DFT results

Q: What does transition-state theory on r²SCAN+rVV10 give for the reaction 4 PC8H18O3* → P2C16H34O5* + PC8H19O3* + PC8H17O3* + H2O* at a full inhibitor layer of octylphosphonic acid (bound by OctPO3H2 → PC8H18O3* + ½ H2; 5.0 per nm²) on TiN(100) (clean surface) (1.78 nm² cell) (remark: this method missed its lab check on layers' densities and losses; a higher saddle may lie on the way; faster ways of decomposing weren't searched; other bonds change too; the product can fall back, so it assumes a further step that takes 1 s; the products may lie far above their lowest places; the saddle may be that of another motion; with estimated vibrations)?
A: The log10 of the net turnover frequency in s⁻¹ at 150 °C, neglecting competing reactions is -15.7, the log10 of the net turnover frequency in s⁻¹ at 250 °C, neglecting competing reactions is -12.7, the log10 of the net turnover frequency in s⁻¹ at 350 °C, neglecting competing reactions is -10.7 and the log10 of the net turnover frequency in s⁻¹ at 450 °C, neglecting competing reactions is -9.2.

Q: What does transition-state theory on rev-vdW-DF2//r²SCAN+rVV10 give for the reaction PH2(tBu) → PH2* + tBu* (PH2(tBu) = (tert-butyl)phosphine) on 2×1-reconstructed Ge(100) with both atoms of each dimer terminated by one H apiece (1.28 nm² cell, gas at 10 Pa) (remark: this method missed its lab check on sticking probabilities; a higher saddle may lie on the way; a lower path may exist; with estimated vibrations)?
A: The log10 of the net turnover frequency in s⁻¹ at 150 °C, neglecting competing reactions is -34.3, the log10 of the net turnover frequency in s⁻¹ at 250 °C, neglecting competing reactions is -27.8, the log10 of the net turnover frequency in s⁻¹ at 350 °C, neglecting competing reactions is -23.4 and the log10 of the net turnover frequency in s⁻¹ at 450 °C, neglecting competing reactions is -20.6.